Compound	Symmetry	Case	Method	Remark	Valence band maximum below the vacuum level [eV]	observed
InNb3O9	P21	(102) surface	r2SCAN+rVV10	-	7.27	-
(1 1 0) orthorhombic Ca2La2O5 surface	Cmce, no. 64	-	r2SCAN meta-GGA	-	4.56	-
(2 0 -1) monoclinic BiSc3S6 surface	P21/m, no. 11	-	r2SCAN+rVV10	-	5.43	-
(0 1 0) orthorhombic TiSnO4 surface	Cmm2, no. 35	-	r2SCAN meta-GGA	-	7.58	-
KCuTe	P63/mmc	(11-24) surface	r2SCAN meta-GGA	-	3.65	-
(0 1 0) orthorhombic Pr2NBr2F surface	Ibam, no. 72	-	r2SCAN+rVV10	4f levels left out	6.22	-
(1 0 0) orthorhombic NaSrTa2O6F surface	Imma, no. 74	-	r2SCAN meta-GGA	-	6.38	-
SiO2	P6222	(11-20) surface	r2SCAN meta-GGA	-	8.12	SiO2 (amorphous): ionisation energy 9.4 eV